First-principles data

formula & symmetry & theory & interband ε2 (0.5 eV) & interband ε2 (0.75 eV) & interband ε2 (1 eV) & interband ε2 (1.25 eV) & interband ε2 (1.5 eV) & interband ε2 (2 eV) \\
\hline
cubic VW2Mo & No. 216 & r²SCAN & 32 & 31 & 37 & 35 & 32 & 25 \\